With DFT-r2SCAN, we obtain for SrPd3O6 in Cmmm (remark: without scattering by electrons) a lattice contribution to the thermal conductivity along a at 300 K (Boltzmann transport, r2SCAN functional) of 35.57 W m-1 K-1, a κL along b at 300 K (r2SCAN, phonon BTE) of 33.54 W m-1 K-1, a phonon thermal conductivity along the c axis at 300 K from r2SCAN Boltzmann transport calculations of 36.87 W m-1 K-1, a r2SCAN-BTE orientationally averaged lattice thermal conductivity at 300 K in the isotopically pure limit of 36.68 W m-1 K-1 and a r2SCAN Boltzmann-transport lattice thermal conductivity κl along the best-conducting direction at 300 K of 36.87 W m-1 K-1.